ωB97M-V/C-PCM//B3LYP-D4 predicts that Si–N bond cleavage by aqueous HF₂⁻ in the silicon nitride cluster model Si(OH)₃-NHSiH₃ (1 further explicit water, etchant at 1 mol/L, associative path) (remark: this method missed its lab check; with so few waters the separated reactants lie too high, so the etchant seems too reactive) has a Gibbs energy of the product complex relative to the separated reactants (25 °C) of -24.2 kJ/mol.
ωB97M-V/SMD//B3LYP-D4 gives aqueous HF₂⁻ attack on the Sn-O bond joining Sn(CH₃)₂(OH) and OSn(OH)₂CH₃ in a tin-oxo resist cluster model (3 further explicit waters, etchant at 1 mol/L, a path on which the metal first binds the new group) (remark: this method missed its lab check; includes the metal's uptake of water; the metal may hold too few waters; forms with a further bridge, which can be much lower, were left out) a Gibbs energy of the product complex relative to the separated reactants (25 °C) of -30.8 kJ/mol.
DLPNO-CCSD(T)/CBS//B3LYP-D4 plus ωB97M-V/SMD solvation predicts that the aqueous cleavage of the Si-O bond of Si(OSiH3)(OH)2-OH (a cluster model of SiO2) by water (3 further explicit waters, in pure water, associative path) (remark: this method missed its lab check) has a Gibbs energy of the product complex relative to the separated reactants (25 °C) of 12.5 kJ/mol.
ωB97M-V/C-PCM//B3LYP-D4 predicts that the reaction of the HF₂⁻ anion with Ti(OH)₃–OTi(OH)₃ (model compound for TiO₂) that cleaves the Ti–O linkage in water (no further explicit waters, etchant at 1 mol/L, a path on which the metal first binds the new group) (remark: this method missed its lab check; includes the metal's uptake of water; the metal may hold too few waters; with so few waters the separated reactants lie too high, so the etchant seems too reactive; forms with a further bridge, which can be much lower, were left out) has a Gibbs energy of the product complex relative to the separated reactants (25 °C) of -34.8 kJ/mol.
PBE0-D3(BJ)/SMD//B3LYP-D4 gives the aqueous cleavage of the Sn-N bond of Sn(OH)3-NHSn(OH)3 (a cluster model of the oxidised surface of a nitride of Sn) by HF2⁻ (3 further explicit waters, etchant at 1 mol/L, a path on which the metal first binds the new group) (remark: this method missed its lab check; includes the metal's uptake of water; the metal may hold too few waters; forms with a further bridge, which can be much lower, were left out) a Gibbs energy of the product complex relative to the separated reactants (25 °C) of -151.7 kJ/mol.
PBE0-D3(BJ)/SMD//B3LYP-D4 predicts that the cleavage of the Si–N bond of the silicon nitride cluster model SiF₃-N(SiH₃)₂ by H₃PO₄ in aqueous solution (4 further explicit waters, etchant at 1 mol/L, associative path) (remark: this method missed its lab check) has a Gibbs energy of the product complex relative to the separated reactants (25 °C) of -10.4 kJ/mol.
ωB97M-V/SMD//B3LYP-D4 predicts that the aqueous oxidation of the Si-P bond of SiH2(OH)-PH2 (a cluster model of phosphorus-doped silicon) by H2SO5 (3 further explicit waters, etchant at 1 mol/L, its parts already together, multistep oxidation) (remark: this method missed its lab check) has a Gibbs energy of the product complex relative to the separated reactants (25 °C) of -412.9 kJ/mol.
r2SCAN-D4/SMD//B3LYP-D4 gives Ge-Ge bond cleavage in Ge(GeH₃)(OH)₂-GeH₃ (a cluster model of germanium) by OH⁻ in aqueous solution (1 further explicit water, etchant at 1 mol/L, associative path) (remark: this method missed its lab check; with so few waters the separated reactants lie too high, so the etchant seems too reactive) a Gibbs energy of the product complex relative to the separated reactants (25 °C) of -16.5 kJ/mol.
LC-ωPBE-D3(BJ)/SMD//B3LYP-D4 predicts that the aqueous cleavage of the Si-O bond of Si(OSiH3)2F-OSiH3 (a cluster model of SiO2) by H3PO4 with H3O⁺ (3 further explicit waters, etchant at 1 mol/L, its parts already together, associative path) (remark: this method missed its lab check) has a Gibbs energy of the product complex relative to the separated reactants (25 °C) of 39.5 kJ/mol.
PBE0-D3(BJ)/SMD//B3LYP-D4 gives the aqueous cleavage of the Si-N bond of SiCl(OH)2-NHSiH3 (a cluster model of nitride with leftover Cl) by F⁻ (3 further explicit waters, etchant at 1 mol/L, associative path) (remark: this method missed its lab check) a Gibbs energy of the product complex relative to the separated reactants (25 °C) of -27.2 kJ/mol.
r2SCAN-D4/SMD//B3LYP-D4 predicts that the breaking of the Sc-O bond by HCl(aq) in scandium silicate modeled as the cluster Sc(OH)₂(H₂O)-OSi(OH)₃ (3 further explicit waters, etchant at 1 mol/L, its parts already together, a path on which the metal first binds the new group) (remark: this method missed its lab check; includes the metal's uptake of water; the metal may hold too few waters; forms with a further bridge, which can be much lower, were left out) has a Gibbs energy of the product complex relative to the separated reactants (25 °C) of -69.4 kJ/mol.
r2SCAN-D4/SMD//B3LYP-D4 predicts that the aqueous cleavage of the Si-Sb bond of Si(OH)3-SbH2 (a cluster model of antimony-doped silicon) by HF (3 further explicit waters, etchant at 1 mol/L, associative path) (remark: this method missed its lab check) has a Gibbs energy of the product complex relative to the separated reactants (25 °C) of -87.3 kJ/mol.
LC-ωPBE-D3(BJ)/SMD//B3LYP-D4 gives HF-mediated Zr–O bond scission in the ZrO₂ model cluster ZrF₃-OZr(OH)₃ in water (3 further explicit waters, etchant at 1 mol/L, a path on which the metal first binds the new group) (remark: this method missed its lab check; includes the metal's uptake of water; the metal may hold too few waters; forms with a further bridge, which can be much lower, were left out) a Gibbs energy of the product complex relative to the separated reactants (25 °C) of -105.6 kJ/mol.
ωB97M-V/C-PCM//B3LYP-D4 gives the aqueous cleavage of the Sn-O bond of Sn(OH)3-OSn(OH)3 (a cluster model of SnO2) by HF2⁻ (4 further explicit waters, etchant at 1 mol/L, a path on which the metal first binds the new group) (remark: this method missed its lab check; includes the metal's uptake of water; the metal may hold too few waters; forms with a further bridge, which can be much lower, were left out) a Gibbs energy of the product complex relative to the separated reactants (25 °C) of -163.2 kJ/mol.
r2SCAN-D4/SMD//B3LYP-D4 gives the aqueous oxidation of the Ge-Ge bond of GeH2(OH)-GeH3 (a cluster model of germanium) by H2SO5 (3 further explicit waters, etchant at 1 mol/L, its parts already together, multistep oxidation) (remark: this method missed its lab check) a Gibbs energy of the product complex relative to the separated reactants (25 °C) of -372.1 kJ/mol.
LC-ωPBE-D3(BJ)/SMD//B3LYP-D4 predicts that the oxidation of the Ge–H bond in the Ge cluster model GeH(GeH₃)₂-H by Cl₂ in aqueous solution (3 further explicit waters, etchant at 1 mol/L, one-step oxidation) (remark: this method missed its lab check) has a Gibbs energy of the product complex relative to the separated reactants (25 °C) of -285.2 kJ/mol.
PBE0-D3(BJ)/SMD//B3LYP-D4 predicts that aqueous Ge–Ge hydrolysis of the germanium model cluster Ge(OH)₂F–GeH₃ (3 further explicit waters, in pure water, associative path) (remark: this method missed its lab check; a structure keeps a stray imaginary mode) has a Gibbs energy of the product complex relative to the separated reactants (25 °C) of 31.8 kJ/mol.
LC-ωPBE-D3(BJ)/SMD//B3LYP-D4 predicts that the acid-hydrolytic rupture of the Si–N linkage of SiF₃-NHSiH₃ (a molecular model of silicon nitride) by H₃O⁺ in aqueous media (1 further explicit water, etchant at 1 mol/L, associative path) (remark: this method missed its lab check; with so few waters the separated reactants lie too high, so the etchant seems too reactive) has a Gibbs energy of the product complex relative to the separated reactants (25 °C) of -42.9 kJ/mol.
r2SCAN-D4/SMD//B3LYP-D4 gives the Ti–N bond-breaking step in wet etching of surface-oxidized titanium nitride by aqueous HF with H₃O⁺ (Ti(OH)₃-NH₂ cluster) (3 further explicit waters, etchant at 1 mol/L, its parts already together, a path on which the metal first binds the new group) (remark: this method missed its lab check; includes the metal's uptake of water; the metal may hold too few waters) a Gibbs energy of the product complex relative to the separated reactants (25 °C) of -104.8 kJ/mol.
r2SCAN-D4/SMD//B3LYP-D4 gives the aqueous cleavage of the Si-N bond of Si(NHSiH3)(OH)2-NHSiH3 (a cluster model of silicon nitride) by HF2⁻ with NH4⁺ (3 further explicit waters, etchant at 1 mol/L, its parts already together, associative path) (remark: this method missed its lab check) a Gibbs energy of the product complex relative to the separated reactants (25 °C) of -29.4 kJ/mol.
ωB97M-V/C-PCM//B3LYP-D4 gives the aqueous cleavage of the Si-O bond of Si(OH)2F-OSiH3 (a cluster model of SiO2) by OH⁻ (6 further explicit waters, etchant at 1 mol/L, associative path) (remark: this method missed its lab check) a Gibbs energy of the product complex relative to the separated reactants (25 °C) of -25.2 kJ/mol.
r2SCAN-D4/SMD//B3LYP-D4 predicts that the reaction of the NH₂O⁻ anion with SiH₂(OH)–GeH₃ (model compound for SiGe) that cleaves the Si–Ge linkage in water (3 further explicit waters, etchant at 1 mol/L, associative path) (remark: this method missed its lab check) has a Gibbs energy of the product complex relative to the separated reactants (25 °C) of -92.4 kJ/mol.
LC-ωPBE-D3(BJ)/SMD//B3LYP-D4 predicts that the aqueous cleavage of the Si-O bond of SiF-O at a corner of the prism Si6O9, on the edge between its two triangles, whose other corners bear H (a cluster model of SiO2) by F⁻ (3 further explicit waters, etchant at 1 mol/L, associative path) (remark: this method missed its lab check) has a Gibbs energy of the product complex relative to the separated reactants (25 °C) of 0.6 kJ/mol.
ωB97M-V/C-PCM//B3LYP-D4 predicts that the aqueous cleavage of the Si-O bond of Si(OH)F2-OSi(OH)3 (a cluster model of SiO2) by HF with HCl (3 further explicit waters, etchant at 1 mol/L, its parts already together, associative path) (remark: this method missed its lab check) has a Gibbs energy of the product complex relative to the separated reactants (25 °C) of 17.0 kJ/mol.
r2SCAN-D4/SMD//B3LYP-D4 gives the aqueous cleavage of the Si-N bond of SiF3-N(SiH3)2 (a cluster model of silicon nitride) by H3PO4 with H3O⁺ (3 further explicit waters, etchant at 1 mol/L, its parts already together, associative path) (remark: this method missed its lab check) a Gibbs energy of the product complex relative to the separated reactants (25 °C) of 2.6 kJ/mol.
ωB97M-V/SMD//B3LYP-D4 gives H₃PO₄-mediated Ge–O bond scission in the GeO₂ model cluster Ge(OH)₃-OGe(OH)₃ in water (2 further explicit waters, etchant at 1 mol/L, associative path) (remark: this method missed its lab check) a Gibbs energy of the product complex relative to the separated reactants (25 °C) of 9.3 kJ/mol.
LC-ωPBE-D3(BJ)/SMD//B3LYP-D4 predicts that the aqueous Si(OH)F₂-OSiH₃ + H₃PO₄ + H₃O⁺ reaction (Si–O cleavage, SiO₂ cluster model) (3 further explicit waters, etchant at 1 mol/L, its parts already together, associative path) (remark: this method missed its lab check) has a Gibbs energy of the product complex relative to the separated reactants (25 °C) of 45.7 kJ/mol.
LC-ωPBE-D3(BJ)/SMD//B3LYP-D4 gives the NH₃-assisted Si(OH)₃-NHSi(OH)₃ + H2O reaction (aqueous Si–N cleavage, silicon nitride cluster model) (3 further explicit waters, etchant at 1 mol/L, associative path) (remark: this method missed its lab check) a Gibbs energy of the product complex relative to the separated reactants (25 °C) of -14.0 kJ/mol.
ωB97M-V/SMD//B3LYP-D4 predicts that the aqueous SiF₃-N(CH₃)₂ + HF + H₃O⁺ reaction (Si–N cleavage, SiCN cluster model) (3 further explicit waters, etchant at 1 mol/L, its parts already together, associative path) (remark: this method missed its lab check) has a Gibbs energy of the product complex relative to the separated reactants (25 °C) of -122.4 kJ/mol.
LC-ωPBE-D3(BJ)/SMD//B3LYP-D4 predicts that the aqueous oxidation of the Si-H bond of Si(SiH3)2(OH)-H (a cluster model of silicon) by H2O2 with HCl (3 further explicit waters, etchant at 1 mol/L, its parts already together, multistep oxidation) (remark: this method missed its lab check) has a Gibbs energy of the product complex relative to the separated reactants (25 °C) of -430.6 kJ/mol.
ωB97M-V/SMD//B3LYP-D4 gives the Si–H cleavage reaction of SiH(OH)₂-H with OH⁻ in water (3 further explicit waters, etchant at 1 mol/L, associative path) (remark: this method missed its lab check) a Gibbs energy of the product complex relative to the separated reactants (25 °C) of -101.4 kJ/mol.
PBE0-D3(BJ)/SMD//B3LYP-D4 gives the aqueous cleavage of the Si-O bond of Si(OH)F2-OSiH3 (a cluster model of SiO2) by acid hydrolysis with H3O⁺ (1 further explicit water, etchant at 1 mol/L, associative path) (remark: this method missed its lab check; with so few waters the separated reactants lie too high, so the etchant seems too reactive) a Gibbs energy of the product complex relative to the separated reactants (25 °C) of 47.9 kJ/mol.